First-principles data

* Na3Ca2BiO6 (Fddd), (001) slab, 14.9-Å-thick slab: HSE calculated bandgap energy 3.14 eV
* 9R perovskite BaSiO3: PBEsol+D3 mh* (harmonic average over directions) 1.732 m0